Simulation summary

LAK on r²SCAN geometries gives a Zn atom (bonded to 4 O; 2.82 Å from the defect) at interstitial H (charge -1; as a hydroxyl; nearest metals Zn at 2.5 Å, Ga at 2.7 Å, Ga at 2.8 Å, Zn at 2.8 Å and In at 2.9 Å) in amorphous InGaZnO4 (cooled at 3 K/ps) (remark: such values missed their lab check; a learned potential made the glass; metals trap two of the electrons, and in HSE06 such forms are almost never as stable as charge +1) a ⁶⁷Zn C_Q of -30.2 MHz.
r²SCAN-D4/SMD//B3LYP-D4 with 12 explicit outer waters gives the electrode reaction [Ru(SO$_{4}$)(H$_{2}$O)$_{5}$]⁺ + e⁻ = [Ru(SO$_{4}$)(H$_{2}$O)$_{5}$] in aqueous solution (ligand, in any protonation state: sulfate) (remark: the method's mean absolute error on like measurements is 0.30 V; a structure keeps a stray imaginary mode) an E⁰ vs. standard hydrogen electrode of -0.24 V.
DFT (PBEsol) gives the band of the Ge-Si stretch of SiH bonded to two Cl and Ge (mixed with the motion of the slab's own bonds; one mode per cell) at the reacting site after the step SiH2Cl2(g) → SiHCl2* + H* (at the two atoms of one dimer (bare Si and bare Ge)) on bare Si(001) slab with the (2×1) reconstruction (cell area 2.4 nm²) (remark: not checked against measurements; the product may have lower forms; rough, from few k-points) an in-plane IR intensity per cell (x + y) of 0.1 km/mol.
r²SCAN+rVV10 gives w-Al$_{0.792}$B$_{0.208}$N with a 180° domain wall on (11$\bar{2}$0) (armchair IDB, one random alloy configuration, 240 sites) an a-axis lattice parameter (single domain) of 2.999 angstrom and a lattice parameter c of a single domain of 4.812 angstrom.
HSE06 on r²SCAN+rVV10 geometries gives Si-doped polar orthorhombic HfO$_{2}$ (Pca2₁) with Si on 6.25% of cation sites ((111) film with ε$_{xx}$ = ε$_{yy}$ = +2% in the film plane, one Hf$_{30}$Si$_{2}$O$_{64}$ SQS supercell, homogeneous reversal, former spacer layers carrying the polarization afterwards and former polar layers acting as spacers) (remark: not checked against measurements; the polar phase is strongly distorted; may be too low, as this method's own top may lie elsewhere; another path to the same state is lower) a transition-state energy for polarization switching, relative to the initial polar state of 0.6 meV per formula unit.
r²SCAN+SOC + Boltzmann transport with a constant relaxation time predicts that LaPdO3 in Pnma (r2SCAN structure, axes c < a < b) (remark: the same calculation in r2SCAN missed its lab check on Hall coefficients for a constant mean free path; the mean Hall coefficient's sign depends on the scattering that is assumed; so anisotropic that a polycrystal's value can lie far from the mean) has a low-field ordinary Hall constant at 295 K for a field applied along the a direction (positive if hole-like) of -0.438 ×10⁻¹⁰ m³/C, an ordinary low-field Hall coefficient R$_{H}$ for B ∥ b at 295 K (negative for electrons) of 2.36 ×10⁻¹⁰ m³/C, an ordinary weak-field Hall coefficient at 295 K with the field along the c axis (negative for electron-like carriers) of 0.289 ×10⁻¹⁰ m³/C and a direction-averaged ordinary low-field Hall coefficient R$_{H}$ at 295 K (negative for electrons) of 0.737 ×10⁻¹⁰ m³/C.
B3LYP-D4/C-PCM with no outer waters gives aqueous-phase [Ti(SO$_{3}$)(OH)$_{2}$(H$_{2}$O)$_{2}$] (distorted octahedral, singlet, ligand bound by 2 O; ligand, in any protonation state: sulfite) a maximum harmonic vibrational wavenumber of 3824 cm⁻¹.
r²SCAN on HSE06 geometries gives a F atom occupying an O lattice site ($\mathrm{F_{O}}$) in monoclinic hafnium oxide in P2$_{1}$/c, no. 14 (charge 0, spin 1/2, on the O site with 3 Hf at a mean 2.08 Å, about C1 symmetry, nucleus: Hf with 6 O at 2.07 to 2.27 Å and 1 F at 2.21 Å, with the most spin) a N↑ − N↓ in the atom's Voronoi cell of 0.262 electrons.
DFT-LDA gives Hf-doped rutile TiO$_{2}$ (1 Hf replacing Ti in 8 formula units) ((101) film coherently strained to MoO$_{2}$, space group P1, axes of the ideal rutile cell, single domain at 0 K and constant strain) (remark: the same calculation in r2SCAN+rVV10 missed its lab check; for one orientation of the dopants; the cell is polar, so this may be a frozen ferroelectric's response; undoped rutile TiO2 comes out much too soft) a minimum principal static relative permittivity of 95.6, an intermediate principal static relative permittivity of 182 and a static relative permittivity ε$_{r}$ (maximum principal value) of 205.
transition-state theory on r²SCAN+rVV10 predicts that HfCl4 adsorbed on a full inhibitor layer of acetic acid (bound by AcOH → C2H3O* + O* + ½ H2; 3.9 per nm²), less one molecule per cell, on bare Mo(110) slab (1.54 nm² supercell) (remark: not checked against measurements; with estimated vibrations) has a k$_{B}$ T² d ln k$_{des}$/dT for molecular desorption at 250 °C of 2.52 eV, a log10 of the prefactor of molecular desorption in s⁻¹ at 250 °C of 17.1, a log10 of the molecular desorption rate constant in s⁻¹ at 150 °C of -13.0, a log10 of the molecular desorption rate constant in s⁻¹ at 250 °C of -7.2 and a log10 of the molecular desorption rate constant in s⁻¹ at 350 °C of -3.3.
r²SCAN+rVV10 gives Pt3 cluster adsorbed on clean ZrN(100) (most favorable lying-down configuration) a minimum Pt–Pt distance within the cluster of 2.59 angstrom, a closest contact with a surface Zr atom of 2.70 angstrom, a Bader charge transfer from the cluster to the support (positive when the cluster loses electrons) of -2.26 e, a m$_{s}$ of the cluster (Hirshfeld, net) of 0.0 μ_B and an adhesion energy of the cluster to the support, without cluster relaxation energy (positive = attractive) of 11.26 eV.
B2GP-PLYP-D3(BJ)//ωB97X-D3(BJ) predicts that the gas-phase dissociative ionization e⁻ + VCl3(NHMe) → VCl2(NHMe)⁺ + Cl + 2 e⁻ (remark: not checked against measurements; the double hybrid and the other functionals disagree; spin-contaminated) has a thermochemical threshold at 0 K of 10.88 eV.